With GGA-PBEsol, we obtain for ZnCdCs<sub>2</sub>O<sub>3</sub> in Pc, No. 7 (+3% (100) biaxial strain) an atomic volume of 19.0 Å³/atom.
With PBE+D3(BJ), we obtain for HfSSe in P3m1, No. 156 (pressure: 1 GPa) a calculated smallest direct gap of 1.531 eV.